| Formula | Symmetry | Method | Result |
|---|---|---|---|
| Ba-Pd-Zn compound Ba2Pd2Zn | Immm, no. 71 | r2SCAN | Drude plasma frequency 3.76 eV; rms electron group velocity at EF 4.53 ×10⁵ m/s; product of resistivity and mean free path 17.2 ×10⁻¹⁶ Ω m²; lowest plasma frequency ωp 3.01 eV; maximum plasma frequency 4.57 eV; product of resistivity and electron mean free path along the most favourable axis 12.9 ×10⁻¹⁶ Ω m² |
| lanthanum copper oxide La2Cu2O5 | C2/m, no. 12 | r2SCAN+U | number of 2p electrons per oxygen atom in filled states 4.9; centroid of the occupied O 2p PDOS (E_VBM = 0) -2.19 eV |
| InBa2SbO6 | Fm-3m, no. 225 | r2SCAN | Sb–O nearest-neighbor distance 1.99 Å; In–O nearest-neighbor distance 2.16 Å; Ba–O nearest-neighbor distance 2.93 Å |
| PrPdSb2 | P4/nmm | r2SCAN+rVV10 | electric field gradient Vzz at Pd 3.05 ×10²¹ V/m²; asymmetry parameter of the electric field gradient at Pd 0.00; absolute value of the nuclear quadrupole coupling constant of palladium 48.6 MHz; maximum palladium nuclear quadrupole resonance (NQR) frequency 14.6 MHz |
| Zr-Ni-Al compound Zr2NiAl | P-1, no. 2 | r2SCAN | bulk resistivity times mean free path along the axis where the product is largest 26.5 ×10⁻¹⁶ Ω m² |
| calcium actinium aluminum oxide CaAcAl3O7 | Cmm2, no. 35 | r2SCAN | volume per atom 13 Å³/atom |
| BaP2TeO8 | C2/m, no. 12 | r2SCAN | theoretical minimum direct band gap 3.50 eV; theoretical SOC-corrected band gap 3.30 eV |
| C17H16F2O2 | P-1, no. 2 | r2SCAN+rVV10 | energy offset between the first and second valence bands 0.06 eV |
| NiAuSn2 | Pmmn | r2SCAN | number of 3d electrons per nickel atom in filled states 9.0; EF-referenced center of mass of the occupied Ni 3d partial DOS -1.97 eV; number of 5d electrons per gold atom in filled states 9.6; EF-referenced center of mass of the occupied Au 5d partial DOS -4.74 eV; number of 5s electrons per tin atom in filled states 1.6; EF-referenced center of mass of the occupied Sn 5s partial DOS -7.39 eV |
| CsAsIF3 | C2/m | r2SCAN | theoretical minimum direct band gap 3.58 eV; theoretical SOC-corrected band gap 3.48 eV |
| titanium aluminum silicide Ti12Al3Si | Pmmm, no. 47 | r2SCAN | volume per atom 17 Å³/atom |
| C22H28MgN2O10 | P-1, no. 2 | r2SCAN + spin-orbit coupling | valence-band spin splitting Δv 0.00 meV; spin-splitting coefficient αVB 0.00 eV Å; conduction band spin-splitting energy 0.00 meV; k-linear conduction-band spin-splitting coefficient 0.00 eV Å |
| strontium calcium aluminum phosphide Sr2CaAl2P4 | C2/m, no. 12 | r2SCAN | single-crystal elastic constant C44 22.4 GPa; single-crystal elastic constant C55 20.7 GPa; single-crystal elastic constant C66 36.4 GPa; single-crystal elastic constant C15 3.5 GPa; single-crystal elastic constant C25 -2.4 GPa; single-crystal elastic constant C35 7.1 GPa |
| silver copper oxide AgCuO2 | C2/m, no. 12 | HSE06 + spin-orbit coupling | electron effective mass m* 1.10 m0 |
| cesium lanthanum plutonium sulfide Cs2LaPuS4 | P2/m, no. 10 | r2SCAN+rVV10 shifted to the HSE06 gap | index of refraction at 589 nm almost perpendicular to the ab-plane 2.14; refractive index n at 4° from [100] (λ = 589 nm) 2.30; refractive index n along [010] at λ = 589 nm 2.35 |
| V14MoAl | P4/mmm | r2SCAN | single-crystal elastic constant C11 228 GPa; single-crystal elastic constant C12 93.7 GPa; single-crystal elastic constant C13 106 GPa; single-crystal elastic constant C33 240 GPa; single-crystal elastic constant C44 26.6 GPa; single-crystal elastic constant C66 19.0 GPa |
| AgZnCr4S8 | F-43m | r2SCAN | magnetic moment 0.8 μ_B/atom |
| V-Mn-Ru compound V2MnRu | P4/mmm, no. 123 | r2SCAN | relative change in magnetic moment per unit volumetric strain, (dM/M)/(dV/V) 2.96; bulk modulus 133 GPa |
| cadmium gallium selenide Cd5Ga2Se8 | I-4m2, no. 119 | r2SCAN+rVV10 | Ga–Se nearest-neighbor distance 2.39 Å; Cd–Se nearest-neighbor distance 2.61 Å |
| HgIn2ThBr6 | P1 | r2SCAN+rVV10 | average Bader charge of Hg 0.00 e; average Bader charge of In 0.71 e; average Bader charge of Th 2.45 e; average Bader charge of Br -0.64 e |
| cesium thallium indium iodide Cs2TlInI6 | R-3, no. 148 | r2SCAN+rVV10 | formation energy per atom -1.1 eV/atom |
| Tl2CuF4 | I4/mmm | r2SCAN+U | theoretical minimum direct band gap 2.25 eV; theoretical SOC-corrected band gap 2.24 eV |
| Cs3AgCd2Br8 | P-3m1 | r2SCAN+rVV10 | Cd–Br nearest-neighbor distance 2.52 Å; Ag–Br nearest-neighbor distance 2.82 Å; Cs–Br nearest-neighbor distance 3.43 Å |
| Co-Ga compound Co4Ga | I4/m, no. 87 | r2SCAN | absorption cross section per unit volume of a small sphere in water from 400 to 700 nm 19 μm²/μm³; absorption cross section per unit volume of a small sphere in water from 700 to 1350 nm 4.4 μm²/μm³ |